Simulation summary

Compound	Space group	Method	Calculated density [g/cm³]	Signed distance to the hull of all other phases (positive above) [meV per atom]	Atomisation energy per atom [eV per atom]
copper(I) phosphate	P-3m1, No. 164	DFT (r2SCAN)	5.22	98	4.56